Calculated properties

Q: What does r2SCAN+rVV10//rev-vdW-DF2 give for scission of surface-bound Al(CH3)3 into surface-bound Al(CH3)2 and CH3 on Ru(0001) predosed with Al to 13.8 atoms/nm² (A = 1.02 nm²) (remark: the same calculation in rev-vdW-DF2 missed its lab check on clean surfaces' barriers; the surface itself rearranges; the top lies below the separated reactants or products)?
A: The Ea,app (from the gas-phase reactant) is -0.71 eV.

Task: estimate the optB88-vdW//rev-vdW-DF2 result for the reaction MoH2Cp2* → MoH2(Cp)* + (Cp)* on Mo(110) precovered with 1.1 (Cp) per nm² (A = 1.75 nm²) (remark: the same calculation in rev-vdW-DF2 missed its lab check on clean surfaces' barriers; the barrier may be far too high, as the path may not begin at the reactant's lowest pose).
Answer: Ea,app (from the gas-phase reactant) -3.71 eV